compound  symmetry  theory  remark  result
Ni-Fe-Ga compound Ni2FeGa  #123  DFT-r2SCAN  -  interband ε2 (0.5 eV) 50; interband ε2 (0.75 eV) 51; interband ε2 (1 eV) 38; interband ε2 (1.25 eV) 22; interband ε2 (1.5 eV) 20; interband ε2 (2 eV) 23
cesium lithium actinium antimonide (CsLi2AcSb2)  #164  r2SCAN+rVV10  -  electron mass (in the ab plane) 0.39 m_e; electron mass (along c) 1.1 m_e
Ag6SeSF2  #1  DFT-HSE06  -  theoretical least direct gap 1.89 eV; theoretical band gap with spin-orbit coupling 1.27 eV
barium palladium silver antimonide (BaPdAgSb2)  #119  r2SCAN+rVV10  -  states at Fermi level with spin-orbit coupling 0.28 per eV per atom
Ti-Ta-Rh-Au compound TiTaRhAu  #99  DFT-r2SCAN  -  mean Bader charge (Ti) 1.29 e; mean Bader charge (Ta) 0.57 e; mean Bader charge (Rh) -0.85 e; mean Bader charge (Au) -1.01 e
Ti-Mo-Al compound Ti2MoAl  #123  DFT-r2SCAN  -  unscreened plasma energy of free electrons 4.14 eV; least unscreened plasma energy over polarisations 3.47 eV; lowest plasmon 18.60 eV; sunlight absorbed by an opaque piece 43 %; daylight through a 10 nm film 16 %; width of hyperbolic range 0.00 eV
KLYF (KLiYF5)  #14  DFT-r2SCAN  -  mean Bader charge (K) 0.90 e; mean Bader charge (Li) 0.91 e; mean Bader charge (Y) 2.40 e; mean Bader charge (F) -0.84 e
lanthanum rhodium copper arsenide (La2Rh3CuAs4)  #115  DFT-r2SCAN  -  interband ε2 (0.5 eV) 62; interband ε2 (0.75 eV) 37; interband ε2 (1 eV) 27; interband ε2 (1.25 eV) 23; interband ε2 (1.5 eV) 16; interband ε2 (2 eV) 9.1
rubidium praseodymium uranium selenide (Rb2Pr2USe6)  #12  r2SCAN+rVV10  4f levels left out  energy above hull 23 meV/atom; density 5.05 g/cm³; net moment without 4f moments 0.00 μB per formula unit; formation energy with spin-orbit coupling -1.856 eV/atom
C3H8ON2  #43  r2SCAN+rVV10  -  mean Bader charge (C) 0.91 e; mean Bader charge (H) 0.15 e; mean Bader charge (O) -1.30 e; mean Bader charge (N) -1.30 e
MgZn4Bi  F-43m  DFT-r2SCAN  -  nearest neighbours (Zn–Zn) 2.66 Å; nearest neighbours (Mg–Zn) 3.15 Å; nearest neighbours (Zn–Bi) 3.16 Å
Li4SiSe4  #63  r2SCAN shifted to the HSE06 gap  -  refractive index at long wavelengths 2.15; electronic permittivity 4.61; refractive index at 589 nm 2.24; birefringence at long wavelengths 0.039; birefringence at 589 nm 0.046; Abbe number 17
potassium calcium zinc bromide (KCaZnBr5)  #15  r2SCAN+rVV10  -  mean Bader charge (K) 0.87 e; mean Bader charge (Ca) 1.57 e; mean Bader charge (Zn) 1.04 e; mean Bader charge (Br) -0.70 e
nickel tin germanide (Ni9Sn2Ge)  #123  DFT-r2SCAN  -  net spin moment (with spin-orbit coupling) 0.50 μB per formula unit
Y3Mg3PtCuAg  #174  DFT-r2SCAN  -  mean Bader basin volume (Y) 17.6 Å³; mean Bader basin volume (Mg) 9.0 Å³; mean Bader basin volume (Pt) 40.5 Å³; mean Bader basin volume (Cu) 40.0 Å³; mean Bader basin volume (Ag) 38.5 Å³
CrSnSbO6  #163  r2SCAN+U  -  Curie Weiss temperature -20 K